TiN (100), bare, reaction Mo(cht)(CO)3 → C10H7MoO3* + H* (by C-H scission, on the surface's metal atoms; Mo(cht)(CO)3 = tricarbonyl(cycloheptatriene)molybdenum) at a full inhibitor layer of acetylacetone (enol) (bound by Hacac → C5H7O2* + ½ H2; 3.4 per nm²), less one molecule per cell,, surface cell area 1.78 nm² by r2SCAN+rVV10 (remark: an unconfirmed saddle) => Bader net atomic charge of the reacting Ti at the saddle point 1.89 e, Bader net atomic charge of the reacting C at the saddle point -0.02 e, Bader net atomic charge of the reacting H at the saddle point -0.33 e